Calculated properties

SnS2O6F2 (space group P21/c, #14), (001)-oriented surface, O-terminated, with F beneath, from the bulk band edges by DFT-HSE06 => electron affinity 2.94 eV
Ba7SrTi8O24 (space group I4mm, #107), (110)-oriented surface, terminated by a half layer of O, with Ba4Ti4O4 beneath, from the bulk band edges by DFT-HSE06 => electron affinity 3.79 eV
orthorhombic Ni4Nb2O9 (space group Pbcn, #60), (101)-oriented surface, terminated by O (out of 5 O), with O, Ni, 4 O (out of 5 O), Nb, Ni, Ni2Nb, 6 O, Ni2Nb, Ni, Nb and 5 O beneath, from the bulk band edges by DFT-HSE06 => electron affinity 3.83 eV
MgAl2SiN4 (space group I-42m, #121), (101)-oriented surface, terminated by a half layer of Mg, with N beneath, from the bulk band edges by DFT-HSE06 => electron affinity 1.74 eV